Compound	Space group	Theory	Result
C22H26F6N6O8PtS2	P-1, no. 2	r²SCAN+rVV10	mean Bader effective charge Q_B of F -0.68 e
Hg5TeS4	P3m1	r²SCAN+rVV10	mean Bader effective charge Q_B of Hg 0.51 e; mean Bader effective charge Q_B of Te -0.16 e; mean Bader effective charge Q_B of S -0.59 e
NbRh4Ga5	P4/mmm, no. 123	DFT (r2SCAN)	mean Bader effective charge Q_B of Nb 0.63 e; mean Bader effective charge Q_B of Rh -0.69 e; mean Bader effective charge Q_B of Ga 0.43 e
Cs4ZnSb2	R-3m, no. 166	r²SCAN+rVV10	mean Bader effective charge Q_B of Cs 0.70 e; mean Bader effective charge Q_B of Zn -0.11 e; mean Bader effective charge Q_B of Sb -1.35 e